First-principles data

## orthorhombic CaCuLi3N2 (space group Imma)
HSE06 results
volume: 12.7 Å³ per atom

## orthorhombic Cl3HgTl (space group Pnma)
r2SCAN results
volume: 28.5 Å³ per atom